Simulation summary

Br6 Ge1 Pb2 (C2/m, monoclinic); rVV10; calculated bandgap energy: 1.91 eV